Calculated properties

Within a collision-limit estimate on CCSD(T)//PBE0-D3(BJ), the gas-phase reaction In(NEt2) → In + NEt2 (remark: not checked against measurements; spin-orbit coupling is treated only roughly) is found to have a log10 of an upper bound on the high-pressure rate constant in s⁻¹ (200 °C) of -10.6, a log10 of an upper bound on the high-pressure rate constant in s⁻¹ (300 °C) of -5.9 and a log10 of an upper bound on the high-pressure rate constant in s⁻¹ (400 °C) of -2.6.

Within a collision-limit estimate on ωB97M(2)//PBE0-D3(BJ), the gas-phase reaction MnCp(CO)2(SMe2) → MnCp(CO)2 + Me2S (remark: not checked against measurements; far from the other functionals; a ground state's spin is unsure) is found to have a log10 of an upper bound on the high-pressure rate constant in s⁻¹ (200 °C) of -6.2, a log10 of an upper bound on the high-pressure rate constant in s⁻¹ (300 °C) of -1.6 and a log10 of an upper bound on the high-pressure rate constant in s⁻¹ (400 °C) of 1.6.

Within a collision-limit estimate on CCSD(T)//PBE0-D3(BJ), the gas-phase reaction AsCl2(OtBu) → AsCl2 + OtBu (remark: not checked against measurements) is found to have a log10 of an upper bound on the high-pressure rate constant in s⁻¹ (200 °C) of -14.4, a log10 of an upper bound on the high-pressure rate constant in s⁻¹ (300 °C) of -8.4 and a log10 of an upper bound on the high-pressure rate constant in s⁻¹ (400 °C) of -4.3.

Within a collision-limit estimate on PBE0-D3(BJ), the gas-phase reaction YCl2(OiPr) → YCl2 + OiPr (remark: not checked against measurements) is found to have a log10 of an upper bound on the high-pressure rate constant in s⁻¹ (200 °C) of -34.4, a log10 of an upper bound on the high-pressure rate constant in s⁻¹ (300 °C) of -25.2 and a log10 of an upper bound on the high-pressure rate constant in s⁻¹ (400 °C) of -18.7.

Within a collision-limit estimate on PBE0-D3(BJ), the gas-phase reaction AgCl(OH2) → AgCl + H2O (remark: not checked against measurements) is found to have a log10 of an upper bound on the high-pressure rate constant in s⁻¹ (200 °C) of 8.4, a log10 of an upper bound on the high-pressure rate constant in s⁻¹ (300 °C) of 9.8 and a log10 of an upper bound on the high-pressure rate constant in s⁻¹ (400 °C) of 10.7.

the gas-phase reaction Fe(CO)5 → Fe(CO)4 + CO was studied in a collision-limit estimate on r2SCAN-D4//PBE0-D3(BJ) (remark: not checked against measurements; a ground state's spin is unsure), where its log10 of an upper bound on the high-pressure rate constant in s⁻¹ (200 °C) equals -0.4, its log10 of an upper bound on the high-pressure rate constant in s⁻¹ (300 °C) equals 3.1 and its log10 of an upper bound on the high-pressure rate constant in s⁻¹ (400 °C) equals 5.5.

the gas-phase reaction GeMe(OMe)3 → Ge(OMe)3 + Me was studied in a collision-limit estimate on PBE0-D3(BJ) (remark: not checked against measurements), where its log10 of an upper bound on the high-pressure rate constant in s⁻¹ (200 °C) equals -17.9, its log10 of an upper bound on the high-pressure rate constant in s⁻¹ (300 °C) equals -11.6 and its log10 of an upper bound on the high-pressure rate constant in s⁻¹ (400 °C) equals -7.2.

Within a collision-limit estimate on ωB97M(2)//PBE0-D3(BJ), the gas-phase reaction WF → W + F (remark: not checked against measurements; a ground state's spin is unsure) is found to have a log10 of an upper bound on the high-pressure rate constant in s⁻¹ (200 °C) of -43.2, a log10 of an upper bound on the high-pressure rate constant in s⁻¹ (300 °C) of -33.1 and a log10 of an upper bound on the high-pressure rate constant in s⁻¹ (400 °C) of -26.0.

the gas-phase reaction [Al(OMe)3]2 → 2 Al(OMe)3 was studied in a collision-limit estimate on CCSD(T)//PBE0-D3(BJ) (remark: not checked against measurements), where its log10 of an upper bound on the high-pressure rate constant in s⁻¹ (200 °C) equals -10.1, its log10 of an upper bound on the high-pressure rate constant in s⁻¹ (300 °C) equals -5.0 and its log10 of an upper bound on the high-pressure rate constant in s⁻¹ (400 °C) equals -1.3.

the gas-phase reaction Ag(MeCp) → Ag + MeCp was studied in a collision-limit estimate on r2SCAN-D4//PBE0-D3(BJ) (remark: not checked against measurements), where its log10 of an upper bound on the high-pressure rate constant in s⁻¹ (200 °C) equals 1.2, its log10 of an upper bound on the high-pressure rate constant in s⁻¹ (300 °C) equals 3.8 and its log10 of an upper bound on the high-pressure rate constant in s⁻¹ (400 °C) equals 5.7.

Within a collision-limit estimate on CCSD(T)//PBE0-D3(BJ), the gas-phase reaction MoOCl4 → MoOCl3 + Cl (remark: not checked against measurements) is found to have a log10 of an upper bound on the high-pressure rate constant in s⁻¹ (200 °C) of -3.0, a log10 of an upper bound on the high-pressure rate constant in s⁻¹ (300 °C) of 0.6 and a log10 of an upper bound on the high-pressure rate constant in s⁻¹ (400 °C) of 3.2.

the gas-phase reaction As(vinyl)3 → As(vinyl)2 + vinyl was studied in a collision-limit estimate on ωB97M-V//PBE0-D3(BJ) (remark: not checked against measurements), where its log10 of an upper bound on the high-pressure rate constant in s⁻¹ (200 °C) equals -12.0, its log10 of an upper bound on the high-pressure rate constant in s⁻¹ (300 °C) equals -6.6 and its log10 of an upper bound on the high-pressure rate constant in s⁻¹ (400 °C) equals -2.8.

Within a collision-limit estimate on CCSD(T)//PBE0-D3(BJ), the gas-phase reaction ZrF4 → ZrF3 + F (remark: not checked against measurements) is found to have a log10 of an upper bound on the high-pressure rate constant in s⁻¹ (200 °C) of -54.1, a log10 of an upper bound on the high-pressure rate constant in s⁻¹ (300 °C) of -41.7 and a log10 of an upper bound on the high-pressure rate constant in s⁻¹ (400 °C) of -32.9.

Within a collision-limit estimate on ωB97M-V//PBE0-D3(BJ), the gas-phase reaction [NiI2]2 → 2 NiI2 (remark: not checked against measurements; spin-contaminated; a ground state's spin is unsure) is found to have a log10 of an upper bound on the high-pressure rate constant in s⁻¹ (200 °C) of 3.2, a log10 of an upper bound on the high-pressure rate constant in s⁻¹ (300 °C) of 5.8 and a log10 of an upper bound on the high-pressure rate constant in s⁻¹ (400 °C) of 7.6.

Within a collision-limit estimate on ωB97M-V//PBE0-D3(BJ), the gas-phase reaction HfCl4(PH3) → HfCl4 + PH3 (remark: not checked against measurements) is found to have a log10 of an upper bound on the high-pressure rate constant in s⁻¹ (200 °C) of 12.6.

Within a collision-limit estimate on r2SCAN-D4//PBE0-D3(BJ), the gas-phase reaction Fe(iPr-fmd)3 → Fe(iPr-fmd)2 + iPr-fmd (iPr-fmd: N,N'-diisopropylformamidinato) (remark: not checked against measurements; a ground state's spin is unsure) is found to have a log10 of an upper bound on the high-pressure rate constant in s⁻¹ (200 °C) of -0.6, a log10 of an upper bound on the high-pressure rate constant in s⁻¹ (300 °C) of 3.4 and a log10 of an upper bound on the high-pressure rate constant in s⁻¹ (400 °C) of 6.2.

the gas-phase reaction HfCp2(OiPr)2 → HfCp2(OiPr) + OiPr was studied in a collision-limit estimate on r2SCAN-D4//PBE0-D3(BJ) (remark: not checked against measurements), where its log10 of an upper bound on the high-pressure rate constant in s⁻¹ (200 °C) equals -24.3, its log10 of an upper bound on the high-pressure rate constant in s⁻¹ (300 °C) equals -16.5 and its log10 of an upper bound on the high-pressure rate constant in s⁻¹ (400 °C) equals -11.0.

the gas-phase reaction GaF(OH)2 → GaF(OH) + OH was studied in a collision-limit estimate on CCSD(T)//PBE0-D3(BJ) (remark: not checked against measurements), where its log10 of an upper bound on the high-pressure rate constant in s⁻¹ (200 °C) equals -28.9, its log10 of an upper bound on the high-pressure rate constant in s⁻¹ (300 °C) equals -20.7 and its log10 of an upper bound on the high-pressure rate constant in s⁻¹ (400 °C) equals -14.9.

the gas-phase reaction [AgI]2 → 2 AgI was studied in a collision-limit estimate on PBE0-D3(BJ) (remark: not checked against measurements), where its log10 of an upper bound on the high-pressure rate constant in s⁻¹ (200 °C) equals -4.0, its log10 of an upper bound on the high-pressure rate constant in s⁻¹ (300 °C) equals -0.3 and its log10 of an upper bound on the high-pressure rate constant in s⁻¹ (400 °C) equals 2.3.

the gas-phase reaction PEt → P + Et was studied in a collision-limit estimate on PBE0-D3(BJ) (remark: not checked against measurements), where its log10 of an upper bound on the high-pressure rate constant in s⁻¹ (200 °C) equals -12.1, its log10 of an upper bound on the high-pressure rate constant in s⁻¹ (300 °C) equals -7.1 and its log10 of an upper bound on the high-pressure rate constant in s⁻¹ (400 °C) equals -3.5.

the gas-phase reaction GeCl2(NCMe) → GeCl2 + MeCN (NCMe: acetonitrile) was studied in a collision-limit estimate on PBE0-D3(BJ) (remark: not checked against measurements), where its log10 of an upper bound on the high-pressure rate constant in s⁻¹ (200 °C) equals 11.2, its log10 of an upper bound on the high-pressure rate constant in s⁻¹ (300 °C) equals 12.2 and its log10 of an upper bound on the high-pressure rate constant in s⁻¹ (400 °C) equals 12.8.

the gas-phase reaction [GaCl]2 → 2 GaCl was studied in a collision-limit estimate on CCSD(T)//PBE0-D3(BJ) (remark: not checked against measurements), where its log10 of an upper bound on the high-pressure rate constant in s⁻¹ (200 °C) equals 9.9, its log10 of an upper bound on the high-pressure rate constant in s⁻¹ (300 °C) equals 11.0 and its log10 of an upper bound on the high-pressure rate constant in s⁻¹ (400 °C) equals 11.8.

Within a collision-limit estimate on ωB97M-V//PBE0-D3(BJ), the gas-phase reaction [V(NH2)4]2 → 2 V(NH2)4 (remark: not checked against measurements; spin-contaminated; a ground state's spin is unsure; at the collision or kT/h limit) is found to have a log10 of an upper bound on the high-pressure rate constant in s⁻¹ (300 °C) of 13.1 and a log10 of an upper bound on the high-pressure rate constant in s⁻¹ (400 °C) of 13.1.

the gas-phase reaction InMe(NMe2)2 → InMe(NMe2) + NMe2 was studied in a collision-limit estimate on CCSD(T)//PBE0-D3(BJ) (remark: not checked against measurements), where its log10 of an upper bound on the high-pressure rate constant in s⁻¹ (200 °C) equals -8.1, its log10 of an upper bound on the high-pressure rate constant in s⁻¹ (300 °C) equals -3.3 and its log10 of an upper bound on the high-pressure rate constant in s⁻¹ (400 °C) equals 0.1.

Within a collision-limit estimate on ωB97M-V//PBE0-D3(BJ), the gas-phase reaction [MnI2]2 → 2 MnI2 (remark: not checked against measurements; spin-contaminated; a ground state's spin is unsure) is found to have a log10 of an upper bound on the high-pressure rate constant in s⁻¹ (200 °C) of 2.1, a log10 of an upper bound on the high-pressure rate constant in s⁻¹ (300 °C) of 4.9 and a log10 of an upper bound on the high-pressure rate constant in s⁻¹ (400 °C) of 6.9.

the gas-phase reaction ZrI2 → ZrI + I was studied in a collision-limit estimate on r2SCAN-D4//PBE0-D3(BJ) (remark: not checked against measurements; a ground state's spin is unsure; spin-orbit coupling is treated only roughly), where its log10 of an upper bound on the high-pressure rate constant in s⁻¹ (200 °C) equals -24.8, its log10 of an upper bound on the high-pressure rate constant in s⁻¹ (300 °C) equals -17.8 and its log10 of an upper bound on the high-pressure rate constant in s⁻¹ (400 °C) equals -12.8.

the gas-phase reaction AlMe2(CH2tBu) → AlMe2 + CH2tBu was studied in a collision-limit estimate on ωB97M-V//PBE0-D3(BJ) (remark: not checked against measurements), where its log10 of an upper bound on the high-pressure rate constant in s⁻¹ (200 °C) equals -18.0, its log10 of an upper bound on the high-pressure rate constant in s⁻¹ (300 °C) equals -11.4 and its log10 of an upper bound on the high-pressure rate constant in s⁻¹ (400 °C) equals -6.8.

the gas-phase reaction MgCl(NHMe) → MgCl + NHMe was studied in a collision-limit estimate on ωB97M(2)//PBE0-D3(BJ) (remark: not checked against measurements), where its log10 of an upper bound on the high-pressure rate constant in s⁻¹ (200 °C) equals -15.1, its log10 of an upper bound on the high-pressure rate constant in s⁻¹ (300 °C) equals -9.4 and its log10 of an upper bound on the high-pressure rate constant in s⁻¹ (400 °C) equals -5.3.

the gas-phase reaction Sb(SH)3 → Sb(SH)2 + SH was studied in a collision-limit estimate on CCSD(T)//PBE0-D3(BJ) (remark: not checked against measurements), where its log10 of an upper bound on the high-pressure rate constant in s⁻¹ (200 °C) equals -9.4, its log10 of an upper bound on the high-pressure rate constant in s⁻¹ (300 °C) equals -4.7 and its log10 of an upper bound on the high-pressure rate constant in s⁻¹ (400 °C) equals -1.4.

Within a collision-limit estimate on ωB97M-V//PBE0-D3(BJ), the gas-phase reaction Hf(NMe2)2(OiPr)2 → Hf(NMe2)(OiPr)2 + NMe2 (remark: not checked against measurements) is found to have a log10 of an upper bound on the high-pressure rate constant in s⁻¹ (200 °C) of -22.5, a log10 of an upper bound on the high-pressure rate constant in s⁻¹ (300 °C) of -15.2 and a log10 of an upper bound on the high-pressure rate constant in s⁻¹ (400 °C) of -10.0.

Within a collision-limit estimate on PBE0-D3(BJ), the gas-phase reaction Rh(MeCp)(chd) → Rh(chd) + MeCp (chd: 1,3-cyclohexadiene) (remark: not checked against measurements; a structure keeps a stray imaginary mode) is found to have a log10 of an upper bound on the high-pressure rate constant in s⁻¹ (200 °C) of -26.3, a log10 of an upper bound on the high-pressure rate constant in s⁻¹ (300 °C) of -18.0 and a log10 of an upper bound on the high-pressure rate constant in s⁻¹ (400 °C) of -12.2.

the gas-phase reaction GeH3(OMe) → GeH2(OMe) + H was studied in a collision-limit estimate on PBE0-D3(BJ) (remark: not checked against measurements), where its log10 of an upper bound on the high-pressure rate constant in s⁻¹ (200 °C) equals -19.6, its log10 of an upper bound on the high-pressure rate constant in s⁻¹ (300 °C) equals -13.2 and its log10 of an upper bound on the high-pressure rate constant in s⁻¹ (400 °C) equals -8.7.